Task: estimate the PBEsol result for neutral bismuth on the palladium site (Bi_Pd) in SrPd4Bi2 [I4/mcm] (28-atom supercell, elemental reference states).
Answer: defect formation energy 1.11 eV

Task: estimate the PET-OMat-S (machine-learned potential) result for a neutral gallium vacancy (V_Ga) (site 4 of 4) in In2Ga4P5Sb [Cm] (36-atom supercell, elemental reference states).
Answer: defect formation energy 3.61 eV

Q: What does r2SCAN give for neutral nickel on the iron site (Ni_Fe) in Hf3Fe2Ni [P4/mmm] (24-atom supercell, elemental reference states)?
A: The defect formation energy is -0.52 eV.

Q: What does r2SCAN give for a neutral iron vacancy (V_Fe) in Nb2CrFe3 [R-3m] (24-atom supercell, elemental reference states) (remark: doubtful: the cells may be in different spin or electronic states, so their differences needn't come from the stated change)?
A: The defect formation energy is -0.57 eV.

Task: estimate the HSE06 result for the neutral oxygen interstitial (O_i) in Cd4Zn2S3Te3 [P3m1] (36-atom supercell, elemental reference states) (remark: doubtful: it includes the strain energy of another functional's geometry).
Answer: defect formation energy 0.23 eV

Task: estimate the HSE06 result for a neutral arsenic vacancy (V_As) in ZrRhAs [F-43m] (24-atom supercell, elemental reference states) (remark: doubtful: it includes the strain energy of another functional's geometry).
Answer: defect formation energy 5.24 eV

Task: estimate the SCAN result for a neutral O interstitial in Ti3Cu2O [P4132] (24-atom cell, from the pure elements) (remark: doubtful: it includes the strain energy of another functional's geometry).
Answer: defect formation energy -3.44 eV

Task: estimate the PBEsol result for a neutral germanium vacancy (V_Ge) in AuGeAs2 [I-42d] (32-atom supercell, elemental reference states).
Answer: defect formation energy 1.87 eV

Task: estimate the PBEsol result for neutral zinc on the mercury site (Zn_Hg) (site 3 of 3) in CdHg6ZnS8 [P-42m] (32-atom supercell, elemental reference states).
Answer: defect formation energy -1.04 eV

Q: What does HSE06 give for a neutral nitrogen vacancy (V_N) (next to 3 Al and 1 In) in In2AlN3 [P63mc] (48-atom supercell, elemental reference states) (remark: doubtful: it includes the strain energy of another functional's geometry)?
A: The defect formation energy is 3.84 eV.

Task: estimate the r2SCAN result for a neutral platinum vacancy (V_Pt) (4-fold site) in Ba2IrPt3Ge4 [P-4m2] (30-atom supercell, elemental reference states).
Answer: defect formation energy 1.32 eV

Q: What does PBEsol give for a neutral potassium vacancy (V_K) (site 2 of 2) in K2NaTlI4 [P2/m] (32-atom supercell, elemental reference states)?
A: The defect formation energy is 3.60 eV.

Task: estimate the r2SCAN+rVV10 result for a neutral Al vacancy (next to 4 As) in Ga3Al2PAs4 [P1] (30-atom cell, from the pure elements) (remark: doubtful: it includes the strain energy of another functional's geometry).
Answer: defect formation energy 4.35 eV

Q: What does LDA give for the neutral lithium interstitial (Li_i) in Rb3KNa2Bi2 [P3m1] (32-atom supercell, elemental reference states) (remark: doubtful: it includes the strain energy of another functional's geometry)?
A: The defect formation energy is 0.56 eV.

Task: estimate the r2SCAN+SOC result for a neutral silicon vacancy (V_Si) (next to 2 Mo, 5 Si and 3 Ta) in TaMo2Si6 [C222] (36-atom supercell, elemental reference states) (remark: doubtful: it includes the strain energy of another functional's geometry).
Answer: defect formation energy 1.84 eV

Q: What does PBEsol give for a neutral iron vacancy (V_Fe) (site 4 of 5) in Fe14AlSi [P4/mmm] (32-atom supercell, elemental reference states)?
A: The defect formation energy is 2.36 eV.

Task: estimate the PBEsol result for a neutral As vacancy in CaCu6As2 [P4/mmm] (36-atom cell, from the pure elements).
Answer: defect formation energy 1.28 eV

Task: estimate the PBEsol result for neutral titanium on the aluminum site (Ti_Al) in TiWMoAl [F-43m] (32-atom supercell, elemental reference states).
Answer: defect formation energy -0.53 eV

Q: What does r2SCAN give for a neutral germanium vacancy (V_Ge) (site 2 of 9) in SnGe9Si6 [R3m] (48-atom supercell, elemental reference states) (remark: doubtful)?
A: The defect formation energy is 3.07 eV.

Task: estimate the LDA result for a neutral In-on-Al antisite in In3AlAs4 [Amm2] (32-atom cell, from the pure elements) (remark: doubtful: it includes the strain energy of another functional's geometry).
Answer: defect formation energy 0.34 eV

Q: What does vdW-DF-C09 give for neutral silicon on the copper site (Si_Cu) in ScRhCuSi2 [I-4m2] (25-atom supercell, elemental reference states) (remark: doubtful: it includes the strain energy of another functional's geometry)?
A: The defect formation energy is 0.18 eV.

Q: What does PBEsol give for a neutral sulfur vacancy (V_S) (site 1 of 3) in La3CdAlS7 [P63] (24-atom supercell, elemental reference states)?
A: The defect formation energy is 3.83 eV.

Task: estimate the r2SCAN+D4 result for a neutral selenium vacancy (V_Se) in In2Ga2S3Se [R3m] (32-atom supercell, elemental reference states).
Answer: defect formation energy 3.36 eV

Task: estimate the MS-B86bl result for the neutral nitrogen interstitial (N_i) in CaNiCuSi2 [I-4m2] (25-atom supercell, elemental reference states) (remark: doubtful: it includes the strain energy of another functional's geometry).
Answer: defect formation energy -0.54 eV

Q: What does MACE-MPA-0 (machine-learned potential) give for a neutral Sc interstitial in LaScC [Pmmn] (36-atom cell, from the pure elements)?
A: The defect formation energy is 1.34 eV.

Task: estimate the HSE06 result for a neutral Ga vacancy (site 2 of 3) in InGa2As3 [Pmm2] (24-atom cell, from the pure elements) (remark: doubtful: it includes the strain energy of another functional's geometry).
Answer: defect formation energy 3.97 eV

Q: What does r2SCAN give for a neutral titanium vacancy (V_Ti) (next to 3 C and 3 N) in Ti8C4N3O [R-3m] (32-atom supercell, elemental reference states)?
A: The defect formation energy is 6.04 eV.

Task: estimate the r2SCAN result for a neutral tellurium interstitial (Te_i) in InGeGaTe3 [P3m1] (24-atom supercell, elemental reference states) (remark: doubtful).
Answer: defect formation energy 2.56 eV

Task: estimate the r2SCAN+rVV10 result for a neutral selenium vacancy (V_Se) (site 3 of 3) in Nb2W2S5Se3 [Cm] (24-atom supercell, elemental reference states).
Answer: defect formation energy 3.50 eV

Task: estimate the PET-OMat-S (machine-learned potential) result for neutral zirconium on the aluminum site (Zr_Al) (14-fold site) in ZrFe4Al8 [C2/m] (26-atom supercell, elemental reference states).
Answer: defect formation energy 0.31 eV

Q: What does rev-vdW-DF2 give for a neutral platinum interstitial (Pt_i) in IrPtGe [F-43m] (24-atom supercell, elemental reference states) (remark: doubtful: it includes the strain energy of another functional's geometry)?
A: The defect formation energy is 2.60 eV.

Q: What does rVV10 give for a neutral H interstitial in GeS [Amm2] (24-atom cell, Ge-rich)?
A: The defect formation energy is 0.54 eV.